[hybrid DFT (HSE06)] AlMn4Nb in F-43m, No. 216: magnetic moment = 2.33 Bohr magnetons per atom
[DFT (r2SCAN)] Ag2PtCo3Sc2 in Fmmm, No. 69: magnetic moment = 0.36 Bohr magnetons per atom
[DFT (LDA)] GaFe2Nb in Fm-3m, No. 225, on the lattice of VFe2Ga: magnetic moment = 0.00 Bohr magnetons per atom
[AM05+SOC] D022 Pd3V in I4/mmm, No. 139, +1% biaxial strain in the (001) plane: magnetic moment = 0.11 Bohr magnetons per atom
[DFT (r2SCAN)] IrBa3O6 in C2/m, No. 12 (remark: not the ground state): magnetic moment = 0.30 Bohr magnetons per atom
[DFT (LDA)] RuSrBa2O6 in I4/m, No. 87 (remark: not the ground state): magnetic moment = 0.18 Bohr magnetons per atom
[PBEsol+SOC] CoFeNbSi in F-43m, No. 216: magnetic moment = 0.49 Bohr magnetons per atom
[optB88-vdW] Au5V in P2/m, No. 10, +0.75% biaxial strain in the (001) plane: magnetic moment = 0.00 Bohr magnetons per atom
[HSE06+D3(BJ)] VWS3Te in P3m1, No. 156: magnetic moment = 0.17 Bohr magnetons per atom
[DFT (r2SCAN)] Ba2CrNbS6 in Fm-3m (remark: not the ground state): magnetic moment = 0.30 Bohr magnetons per atom
[DFT (LDA)] Rh5Cr in Cmmm, No. 65: magnetic moment = 0.09 Bohr magnetons per atom
[LDA (VWN)] AuAgNi8 in P2/m, No. 10: magnetic moment = 0.47 Bohr magnetons per atom
[SCAN] CoFeB in Ima2, No. 46: magnetic moment = 1.23 Bohr magnetons per atom
[DFT (r2SCAN)] VHf3C2Si2 in P3m1, No. 156: magnetic moment = 0.09 Bohr magnetons per atom
[hybrid DFT (HSE06)] PtPdEu2Ge6 in Amm2, No. 38: magnetic moment = 1.39 Bohr magnetons per atom
[hybrid DFT (HSE06)] corundum-type V2O3 in R-3c, -3.6% biaxial strain in the (10-10) plane, other dimensions held: magnetic moment = 0.80 Bohr magnetons per atom